Compound; Theory; Remark; Result
Fd-3m LaRh2(110) on R3c BiFeO3(11-20); r2SCAN+rVV10; -; "shortest film–substrate distance 2.19 angstrom; interface dipole -1.39 eV"
Fd-3m C(110) on I4/mmm BaO2(110), fit 4; r2SCAN+rVV10; -; shortest film–substrate distance 3.10 angstrom
cubic HfRu(110) covered by cubic LuMg(110); r2SCAN+rVV10; -; "work of separation 3.23 J m⁻²; shortest film–substrate distance 2.82 angstrom; V_CPD -0.583 eV"
α-SrTa₂O₆(001)/tetragonal CuGaS₂(110) interface; r2SCAN+rVV10 with HSE06 band edges; -; "VBM of SrTa₂O₆ relative to CuGaS₂ -2.39 eV; CBM of SrTa₂O₆ relative to CuGaS₂ 0.229 eV"
P-43m Cu3TaSe4(110) on Fm-3m KBr(110); r2SCAN+rVV10; -; "work of separation 0.552 J m⁻²; shortest film–substrate distance 2.37 angstrom; interface dipole 1.03 eV"
tetragonal CuGaSe₂(101) covered by phase III KNO₃(112̄0), coincidence cell 2; r2SCAN+rVV10; -; "work of separation 0.253 J m⁻²; shortest film–substrate distance 2.02 angstrom; interface dipole -0.903 eV"
rhombohedral GeSb₂Te₄(0001) covered by rhombohedral CdCN₂(011̄2); r2SCAN+rVV10; -; "work of separation 0.408 J m⁻²; shortest film–substrate distance 3.11 angstrom; interface dipole 0.196 eV"
cubic YB₁₂(100)/cubic Si(100); r2SCAN+rVV10 with HSE06 band edges; this method failed a lab check: a barrier's change between two metals on one substrate; "electron injection barrier 0.646 eV; hole injection barrier 0.470 eV"
tetragonal Hf₂Ge(211) covered by CrB-type NiB(010); r2SCAN+rVV10; -; "work of separation 3.31 J m⁻²; shortest film–substrate distance 2.18 angstrom; V_CPD 0.867 eV"
V/InP(110) Schottky junction; r2SCAN with HSE06 band edges; "this method failed a lab check: a barrier's change between two contacts on one III–V crystal; this method failed a lab check: a barrier's change between two nitrides or other such compounds on Si or Ge"; "electron injection barrier 0.284 eV; hole injection barrier 1.05 eV"
Hf(0001) contact to 1L-PtS₂; r2SCAN+rVV10 with HSE06 band edges; "the sheet didn't stay whole; this method failed a lab check: a barrier's change between two contacts, against spectra"; "electron injection barrier 1.90 eV; hole injection barrier 0.755 eV"
cubic BN(110) covered by hexagonal Ta₂GaC(0001); r2SCAN+rVV10; -; "shortest film–substrate distance 2.10 angstrom; interface dipole -0.177 eV"